Simulation summary

Formula  System  Method  Remark  Result
NH adsorbed on the clean Rh(111) surface  coverage 1.01 per nm², intact  r²SCAN+rVV10  this method missed its lab check  adsorption energy (negative if bound) -4.66 eV
the Si vacancy on Si-terminated C40 NbSi2(10-12)  ideal cut, lowest-energy termination  RPBE  not checked against measurements; uses lower magnetic states in which it wasn't relaxed; this ideal face wouldn't be stable in equilibrium  effective formation energy (against the bulk, stoichiometric crystal at 300 °C) 0.71 eV
isolated P⁰–Sr⁰ atom pair  lowest electronic state found, relative to the separate atoms  scalar-relativistic ωB97M-V  not checked against measurements  interaction energy (1.1 Å apart) 80.09 eV; interaction energy (1.2 Å apart) 52.76 eV; interaction energy (1.3 Å apart) 34.82 eV; interaction energy (1.4 Å apart) 23.15 eV; interaction energy (1.5 Å apart) 15.57 eV; interaction energy (1.6 Å apart) 10.53 eV
Cu_Ta in a-Ru50Ta50  mean over sites  RPBE on r²SCAN geometries  not checked against measurements; a learned potential made the glass; only 2 sites gave a value; sites were chosen for an easy hop of the host's atom  binding energy to a neighbouring Ta vacancy (positive if they attract) 0.01 eV; barrier to hop into a neighbouring Ta vacancy 0.51 eV
gaseous CFBr2I  name: dibromofluoroiodomethane  ωB97M-V//ωB97X-D3(BJ)  not checked against measurements  vertical electron affinity 0.66 eV; adiabatic electron affinity 1.68 eV; anion vertical detachment energy 2.79 eV
interstitial hydrogen in amorphous indium zinc oxide (In:Zn = 2:1)  mean over sites  HSE06 (relaxed in HSE06) + transition-state theory with r²SCAN prefactors  a learned potential made the glass; not checked against measurements; in r2SCAN it would probably ionise first at some sites; a larger cell would probably lower r2SCAN's barrier at some sites  log10 of the lowest-barrier hop's rate per second (charge -1, H moves among the metals, at 100 °C) 0.2; log10 of the lowest-barrier hop's rate per second (charge -1, H moves among the metals, at 250 °C) 3.9; log10 of the lowest-barrier hop's rate per second (charge -1, H moves among the metals, at 400 °C) 6.0
rupture of the Si–N linkage upon OH⁻ attack on Si(NH2)F2–N(SiH3)2 (a molecular model of silicon nitride) in aqueous media  3 further explicit waters, etchant at 1 mol/L, associative path  ωB97M-V/C-PCM//B3LYP-D4  this method missed its lab check; in ωB97M-V/SMD it lies below a neighboring minimum, so is no barrier from that side  Gibbs energy of the fourth transition state relative to the separated reactants (H transfer, 25 °C) -5.1 kJ/mol
isolated C⁰–Mg⁰ atom pair  lowest electronic state found, relative to the separate atoms  scalar-relativistic PBE0  not checked against measurements  interaction energy (1.3 Å apart) 7.480 eV; interaction energy (1.4 Å apart) 4.283 eV; interaction energy (1.5 Å apart) 1.931 eV; interaction energy (1.6 Å apart) 0.367 eV; interaction energy (1.8 Å apart) -1.238 eV; interaction energy (2 Å apart) -1.718 eV
bare Ru(0001) against SiOCH (modelled by methylated amorphous SiO2 with 2.8 Si-CH3 and 1.4 OH per nm²)  initial uptake of bis(ethylcyclopentadienyl)ruthenium after the inhibitor N,N-dimethylaniline (100 Pa; a layer with a one-molecule gap in each cell wherever it stays), precursor at 10 Pa  transition-state theory on rev-vdW-DF2//r²SCAN+rVV10 (no better than guessing on published processes)  this method missed its lab check on sticking probabilities; first steps on ideal surfaces, not a film's selectivity; one patch of a glass that a learned potential made; the limits are for a further step that takes 1 s or no time; the slab may have a lower form; this approach missed its lab check on selectivity; uptake on Ru(0001) is rough; uptake on SiOCH may be too high  lower limit of log10 of the uptake rate on Ru(0001) over that on SiOCH (150 °C) 19.1; upper limit of log10 of the uptake rate on Ru(0001) over that on SiOCH (150 °C) 22.0
Gd in place of Hf at the head-to-tail 90° domain wall on (011) in polar orthorhombic (Pca21) HfO2  a twin that exchanges b and c, by the operation (a,c,b), charge -1, defect at (0, 0, 0) of the non-polar parent's cell, one defect per 74 Å² of wall  r²SCAN on r²SCAN+rVV10 geometries  not checked against measurements; the periodic cell distorts the wall's potential step; the wall slides freely from some places; uncorrected for its images' field, which can attract the wall  binding energy to the wall (positive if they attract) 0.038 eV
short-circuited metal-ferroelectric-metal capacitor with (001)-oriented Pca21 ZrO2 and WSi2(110) electrodes  8 cation planes thick, tetragonal WSi2 strained to fit the film, abrupt single-domain model, polarization counted from cubic fluorite, planes counted from the interface that the polarization points away from  r²SCAN+rVV10  not checked against measurements; the electrode is strained by up to 7.2%  density of states at the Fermi level in cation plane 7 0.0035 per eV per cation; density of states at the Fermi level in cation plane 8 0.083 per eV per cation
Ta–I bond scission of TaI* to Ta* + I* over the Al termination of Al3Ta(110)  -  harmonic transition-state theory on RPBE//rev-vdW-DF2  -  log10 of the forward rate constant in s⁻¹ (200 °C) 3.6; log10 of the forward rate constant in s⁻¹ (300 °C) 5.1; log10 of the forward rate constant in s⁻¹ (400 °C) 6.2; log10 of the backward rate constant in s⁻¹ (300 °C, per site at unit coverages) 10.6